Simulation summary

| Compound | Method | Remark | Result |
|---|---|---|---|
| CaGeN2(001) [I-42d] with a BaO(100) [Fm-3m] overlayer | r2SCAN+rVV10 | - | work of separation W_sep 1.59 J m-2; shortest distance across the interface 1.89 angstrom; interface dipole potential step ΔV -2.37 eV |
| Pt(001) coating on Y2Si2O7(110) (thortveitite type) | r2SCAN+rVV10 | this method failed a lab check: a work of adhesion's change between two substrates | work of separation W_sep 1.17 J m-2; work of adhesion W_ad (at most 2γ_metal) 1.17 J m-2; equilibrium contact angle 122 deg |